trinickel silicide (space group Pm3̄m, #221), no deviation from stoichiometry
functional: r2SCAN + transition-state theory with r2SCAN vibrations
remark: this method missed its lab check on diffusion in compounds; uses lower magnetic states in which it wasn't relaxed
local Arrhenius slope at 300 °C, as an activation energy, of the net-transport (not tracer) diffusivity of Si: 3.45 eV
log10 of the mass-transport (non-tracer) diffusion coefficient of Si in cm²/s at 100 °C: -46.3
log10 of the mass-transport (non-tracer) diffusion coefficient of Si in cm²/s at 300 °C: -30.0
log10 of the mass-transport (non-tracer) diffusion coefficient of Si in cm²/s at 400 °C: -25.5
D0 of Si for net transport (not tracer diffusion): 2 cm²/s
activation volume ΔV* of the net-transport diffusion coefficient of Si (not the tracer coefficient): 1.02 atomic volumes

titanium disilicide (space group Fddd, #70), Si-rich by 0.2 at.%, a < b < c
functional: PBEsol + transition-state theory with r2SCAN vibrations
remark: the same calculation in r2SCAN missed its lab check on diffusion in compounds; leaves out a mechanism that could be faster; a lower path may exist
activation energy for net-transport (not tracer) diffusion of Si along the a axis at 300 °C: 1.60 eV
log₁₀(Da / cm² s⁻¹) for net Si transport at 100 °C (non-tracer): -24.9
log₁₀(Da / cm² s⁻¹) for net Si transport at 300 °C (non-tracer): -17.3
log₁₀(Da / cm² s⁻¹) for net Si transport at 400 °C (non-tracer): -15.2

zirconium monosilicide (space group Cmcm, #63), Zr excess of 0.2 at.%
functional: PBEsol + transition-state theory with r2SCAN vibrations
remark: the same calculation in r2SCAN missed its lab check on diffusion in compounds; a lower path may exist
activation energy for net-transport (not tracer) diffusion of Si along the a axis at 300 °C: 4.08 eV
log₁₀(Da / cm² s⁻¹) for net Si transport at 100 °C (non-tracer): -57.1
log₁₀(Da / cm² s⁻¹) for net Si transport at 300 °C (non-tracer): -37.9
log₁₀(Da / cm² s⁻¹) for net Si transport at 400 °C (non-tracer): -32.5

rhodium monosilicide (space group Pnma, #62), Rh excess of 0.2 at.%
functional: RPBE + transition-state theory with r2SCAN vibrations
remark: the same calculation in r2SCAN missed its lab check on diffusion in compounds; a lower path may exist
local Arrhenius slope −kB ∂ln D/∂(1/T) at 300 °C for net-transport, non-tracer D of Si along c: 1.37 eV
log₁₀(Dc / cm² s⁻¹) for net Si transport at 100 °C (non-tracer): -24.0
log₁₀(Dc / cm² s⁻¹) for net Si transport at 300 °C (non-tracer): -17.5
log₁₀(Dc / cm² s⁻¹) for net Si transport at 400 °C (non-tracer): -15.7

nickel monosilicide (space group Pnma, #62), Si excess of 0.2 at.%
functional: r2SCAN + transition-state theory with r2SCAN vibrations
remark: this method missed its lab check on diffusion in compounds; a lower path may exist
activation energy for net-transport (not tracer) diffusion of Si along the a axis at 300 °C: 2.22 eV
log₁₀(Da / cm² s⁻¹) for net Si transport at 100 °C (non-tracer): -35.0
log₁₀(Da / cm² s⁻¹) for net Si transport at 300 °C (non-tracer): -24.4
log₁₀(Da / cm² s⁻¹) for net Si transport at 400 °C (non-tracer): -21.5
Arrhenius prefactor of the a-axis net-transport (non-tracer) diffusivity of Si: 2e-05 cm²/s
activation volume of the non-tracer, net-transport diffusivity of Si in the [100] direction: 0.41 atomic volumes

hafnium disilicide (space group Cmcm, #63), no deviation from stoichiometry
functional: r2SCAN + transition-state theory with r2SCAN vibrations
remark: this method missed its lab check on diffusion in compounds; a lower path may exist
activation energy for net-transport (not tracer) diffusion of Si along the a axis at 300 °C: 2.18 eV
log₁₀(Da / cm² s⁻¹) for net Si transport at 100 °C (non-tracer): -31.0
log₁₀(Da / cm² s⁻¹) for net Si transport at 300 °C (non-tracer): -20.8
log₁₀(Da / cm² s⁻¹) for net Si transport at 400 °C (non-tracer): -17.9
Arrhenius prefactor of the a-axis net-transport (non-tracer) diffusivity of Si: 0.03 cm²/s
activation volume of the non-tracer, net-transport diffusivity of Si in the [100] direction: 0.79 atomic volumes

zirconium disilicide (space group Cmcm, #63), Si excess of 0.2 at.%
functional: r2SCAN + transition-state theory with r2SCAN vibrations
remark: this method missed its lab check on diffusion in compounds; a lower path may exist
local Arrhenius slope −kB ∂ln D/∂(1/T) at 300 °C for net-transport, non-tracer D of Si along c: 2.02 eV
log₁₀(Dc / cm² s⁻¹) for net Si transport at 100 °C (non-tracer): -28.4
log₁₀(Dc / cm² s⁻¹) for net Si transport at 300 °C (non-tracer): -18.8
log₁₀(Dc / cm² s⁻¹) for net Si transport at 400 °C (non-tracer): -16.2
pre-exponential factor of the net-transport (non-tracer) diffusion coefficient of Si along the c axis: 0.08 cm²/s
activation volume for net-transport (non-tracer) diffusion of Si along the c axis: 1.05 atomic volumes

IrSi (space group Pnma), 0.2 at.% excess Si
functional: PBEsol + transition-state theory with r2SCAN vibrations
remark: the same calculation in r2SCAN missed its lab check on diffusion in compounds; the perfect crystal would probably distort at 0 K; the crystal distorts easily, so it may depend on the cell; may not be converged with the cell's size; a lower path may exist
local Arrhenius slope −kB ∂ln D/∂(1/T) at 300 °C for net-transport, non-tracer D of Si along c: 1.89 eV
log₁₀(Dc / cm² s⁻¹) for net Si transport at 100 °C (non-tracer): -29.5
log₁₀(Dc / cm² s⁻¹) for net Si transport at 300 °C (non-tracer): -20.6
log₁₀(Dc / cm² s⁻¹) for net Si transport at 400 °C (non-tracer): -18.2

W5Si3 (space group I4/mcm), 0.2 at.% excess W
functional: r2SCAN + transition-state theory with r2SCAN vibrations
remark: this method missed its lab check on diffusion in compounds; leaves out a mechanism that could be faster; a lower path may exist
local Arrhenius slope −kB ∂ln D/∂(1/T) at 300 °C for net-transport, non-tracer D of Si within the basal plane: 5.78 eV
log10 of the mass-transport (not tracer) diffusion coefficient of Si in cm²/s at 100 °C in the basal plane: -80.8
log10 of the mass-transport (not tracer) diffusion coefficient of Si in cm²/s at 300 °C in the basal plane: -53.5
log10 of the mass-transport (not tracer) diffusion coefficient of Si in cm²/s at 400 °C in the basal plane: -46.0
D0,⟂c(Si), net-transport diffusion coefficient, not tracer: 0.002 cm²/s
Va of basal-plane D_Si (net-transport diffusivity, not tracer): 1.23 atomic volumes